Calculated properties

Compound; Symmetry; System; Method; Minimum static SCPH frequency in the supercell at 300 K with a machine-learning interatomic potential [1/cm]; Static ω of the softest cell-doubling phonon (T = 300 K, SCPH, ML potential) [1/cm]; Static frequency of the lowest Γ-point optical phonon, if polar, at 300 K from SCPH with a machine-learned potential [1/cm]; Degree of anharmonicity at 300 K with zero-point vibrations included (SCPH, ML potential); SCPH phonon free energy at 300 K using a machine learning interatomic potential [meV atom⁻¹]; Dynamical stabilization temperature (SCPH, machine-learned potential) [K]
tetragonal SrLi2GeS4; I-42m; temperature: 300; PET-MAD, anharmonic (SCPH), on a structure that the potential relaxed and DFT didn't; 52; 66; 104; 0.23; 0.6; 0.0